Calculated properties

| compound | case | theory | remark | quadrupole coupling C_Q of ¹⁷O [MHz] | field-gradient asymmetry η |
|---|---|---|---|---|---|
| amorphous gallium-zinc oxide (1:5 Ga:Zn) | O atom (bonded to 1 Ga and 3 Zn; 2.64 Å from the defect) at an O vacancy with one H 2.3 Å away (charge -1; as H on metal; the missing O was bonded to 2 Ga and 1 Zn; the metals nearest to the vacant site are Ga at 1.6 Å, Ga at 1.8 Å, Zn at 2.5 Å, Zn at 2.9 Å and Zn at 3.3 Å) | r2SCAN | such values missed their lab check; a learned potential made the glass; metals trap two of the electrons, and in HSE06 such forms are almost never as stable as charge +1 | -0.78 | 0.61 |